At the r2SCAN level, F trapped at a vacancy of Ta in TaSi2 (P6222) (F next to 2 Si) shows a lowest of the three local vibrational mode energies of F (host atoms fixed) of 21 meV, an energy quantum of the second-highest of the three localised fluorine vibrations with the host held fixed of 31 meV and a highest of the three localised-mode energies of fluorine (frozen host) of 50 meV.
According to r2SCAN, F bound to a monovacancy in Ti (titanium) (P6_3/mmc, no. 194) (F coordinated by 5 Ti) has a lowest of the three local vibrational mode energies of F (host atoms fixed) of 31 meV, an energy quantum of the second-highest of the three localised fluorine vibrations with the host held fixed of 42 meV and a highest of the three localised-mode energies of fluorine (frozen host) of 45 meV.
According to r2SCAN, an interstitial F atom in Pd2Si (palladium silicide) (P-62m, no. 189) (lowest-energy site, F coordinated by 1 Si) has a lowest of the three local vibrational mode energies of F (host atoms fixed) of 23 meV, an energy quantum of the second-highest of the three localised fluorine vibrations with the host held fixed of 23 meV and a highest of the three localised-mode energies of fluorine (frozen host) of 59 meV.
At the r2SCAN level, diffusion of interstitial F in CoSi (cobalt monosilicide) (P2_13, no. 198) (rate-limiting transition state for 3D diffusion, F with 2 Si and 2 Co neighbors) shows a lower F vibrational frequency ħω normal to the jump path in a rigid host lattice of 45 meV and a vibrational quantum of F for the higher of two modes orthogonal to the reaction coordinate (rigid host) of 51 meV.